PET-OMat-S (machine-learned potential) gives ordered LuP0.75Sb0.25 (space group No. 65) a frequency of the lowest Γ-point optical mode (negative values denote imaginary frequencies) of 66.87 cm⁻¹. r2SCAN50 predicts that HgHCl (space group No. 1) has a computed minimum direct band gap of 5.556 eV. HSE predicts that Pt3Pd (space group No. 139) ((001)-plane biaxial strain: -1.5%) has a DOS within ~0.2 eV of E_F of 1.236 states/eV per atom, a mean magnitude of the group velocity on the Fermi surface of 4.118 10⁵ m/s, an E_strained − E_unstrained of 2.173 meV/atom and a ⟨σ_∥⟩ (tension positive) of -2.857 GPa. r²SCAN predicts that RbNa2TaSe4 (space group I-42m) (remark: without LO-TO splitting) has a highest Γ-point phonon frequency of 274 cm⁻¹.